DFT results

Q: What does PBEsol+SOC give for the EuHBr (100) surface in P4/nmm, tetragonal (4.1 Å film)?
A: The E_vac − E_VBM is 3.12 eV.

Task: estimate the r²SCAN result for Au substituting for Pd (site 2 of 3) in Ca4Pd3Sb8 in P-4m2 (1 in 6).
Answer: density of states within about 0.4 eV of the Fermi energy 0.580 states/eV per atom

Q: What does mBJ give for BaSrZn₂O₄ in Amm2, orthorhombic?
A: The electron effective mass is 0.45 m₀.

Task: estimate the PBEsol+DMFT result for 2H-BaNiO₃ in P6₃/mmc, hexagonal.
Answer: largest persistent d-electron local moment in the paramagnet 0.060 Bohr magnetons and maximum equal-time d-shell moment 1.180 Bohr magnetons